According to r²SCAN, cubic Al$_5$Ni$_3$Hf$_2$ (111) (space group Fm$\bar{3}$m) (spin-unpolarized) has a surface energy γ of 1.67 J/m².
According to r²SCAN, the (10-11) surface of NaSr3RuO6 (space group R-3c) (remark: may be polar) has a surface energy γ of 1.24 J/m².
At the r²SCAN level, the (10-11) surface of Cu4TiTe4 (space group R3m) shows a surface energy γ of 0.37 J/m².
According to r²SCAN+rVV10, orthorhombic NbSrO$_3$ (101) (space group Pnma) has a surface energy γ of 1.51 J/m².